Calculated properties

| formula | space group | system | functional | remark | change in relaxed work of separation per W atom (bulk-to-surface segregation energy, negative if embrittling) [eV] | relative change in relaxed W_sep vs. the pure crystal [%] |
|---|---|---|---|---|---|---|
| Ir | Fm-3m | (111) cleavage with W replacing Ir atoms at the fracture plane, Γ_W = 3.91 nm⁻² (1 per 4 primitive 2D cells), cell charge q = 0, cleaved between atomic planes spaced by 2.22 Å | PBEsol on rescaled r2SCAN geometries | the same calculation in r2SCAN missed its lab check | 0.44 | 5.2 |